Simulation summary

When monoclinic YAlN2 (space group C2/m, monoclinic) is calculated with r2SCAN meta-GGA, the electron effective mass is 0.36 mₑ.